formula & system & theory & remark & log10 of the backward rate constant in s⁻¹ (300 °C, per site at unit coverages) \\
\hline
reaction SiH₃CH₃* → SiH₂CH₃* + H* on Si-terminated tetragonal MoSi₂(112) precovered with 1.8 C₆H₆ per nm² & in-plane cell area 1.65 nm² & harmonic transition-state theory on optB88-vdW//rev-vdW-DF2 & the same calculation in rev-vdW-DF2 missed its lab check on clean surfaces' barriers; an adsorbed state may be short-lived & 2.4 \\
the reaction CN* → C* + N* on Sc/Si-terminated ScSi(010) (axes c < a < b) & - & harmonic transition-state theory on rev-vdW-DF2 & this method missed its lab check on barriers; a lower minimum than the products' lies just after the saddle & 4.1 \\